Calculated properties

According to r2SCAN, Ba3Pt3F16 in P-1 has a D_calc of 6.49 g/cm³, an E_compound − E_competing phases of 33 meV/atom and a cohesion energy of 4.38 eV/atom. According to LDA, CaB₂C₆ in Fmm2 has a D_calc of 2.24 g/cm³ and a D(EF) of 0.009 per eV per atom. At the r2SCAN+rVV10 level, TiCCl₅F₃ in P-1 shows a D_calc of 2.40 g/cm³, an E_compound − E_competing phases of 42 meV/atom and a cohesion energy of 3.90 eV/atom. According to r2SCAN, MnFeScO₄ (manganese iron scandium oxide) in P4₁22 has a D_calc of 4.59 g/cm³, an E_compound − E_competing phases of 20 meV/atom and a cohesion energy of 5.86 eV/atom. At the r2SCAN level, LiLa(CN2)2 in P21/m shows a D_calc of 3.67 g/cm³, an E_compound − E_competing phases of -4 meV/atom and a cohesion energy of 5.86 eV/atom. At the r2SCAN+rVV10 level, YI3 in R-3 shows a D_calc of 4.62 g/cm³, an E_compound − E_competing phases of -213 meV/atom and a cohesion energy of 3.80 eV/atom. When it is measured, the density is 4.62 g/cm³ (trigonal) and the cohesive energy is 3.46 eV per atom (heats of formation). According to r2SCAN, intermetallic NbCo₂Zn in Fm-3m has a D_calc of 8.82 g/cm³, an E_compound − E_competing phases of -63 meV/atom, a cohesion energy of 4.52 eV/atom and a D(EF) of 0.30 per eV per atom. According to r2SCAN+rVV10, Mn2CrHf2N5 in P1 has a D_calc of 9.08 g/cm³, an E_compound − E_competing phases of 27 meV/atom and a cohesion energy of 6.08 eV/atom. According to r2SCAN+rVV10, CaCd(OH)₄ in Pm has a D_calc of 3.68 g/cm³, an E_compound − E_competing phases of 34 meV/atom and a cohesion energy of 4.02 eV/atom. According to r2SCAN+rVV10, Cs₂NiBr₆ (cesium nickel bromide) in Fm-3m has a D_calc of 4.66 g/cm³, an E_compound − E_competing phases of 41 meV/atom and a cohesion energy of 2.87 eV/atom. According to r2SCAN+rVV10, TlYTe₂ (thallium yttrium telluride) in R-3m has a D_calc of 6.65 g/cm³ and an E_compound − E_competing phases of -54 meV/atom. Measurements on TlYTe2 (R-3m) find a density of 6.49 g/cm³ (α-NaFeO2 type, X-ray density). According to r2SCAN, vanadium(III) oxyfluoride (VOF) in P2₁/c has a D_calc of 4.72 g/cm³, an E_compound − E_competing phases of 41 meV/atom and a cohesion energy of 5.73 eV/atom. As measured, VOF (rutile, P42/mnm) has a density of 4.46 g/cm³ (directly observed density). According to r2SCAN+rVV10, KBaGdWO₆ in F-43m has a D_calc of 6.93 g/cm³, an E_compound − E_competing phases of -18 meV/atom and a cohesion energy of 6.30 eV/atom. According to r2SCAN, LiAgFeF₆ (lithium silver iron fluoride) in C2/c has a D_calc of 4.35 g/cm³, an E_compound − E_competing phases of 5 meV/atom and a cohesion energy of 3.91 eV/atom. According to r2SCAN, intermetallic Ca₅CdPb₃ in P6₃/mcm has a D_calc of 5.71 g/cm³, an E_compound − E_competing phases of 35 meV/atom, a cohesion energy of 2.83 eV/atom and a D(EF) of 0.67 per eV per atom. According to r2SCAN+rVV10, CuZnVSe₄ (copper zinc vanadium selenide) in I-4 has a D_calc of 5.20 g/cm³, a cohesion energy of 3.61 eV/atom and a D(EF) of 0.117 per eV per atom.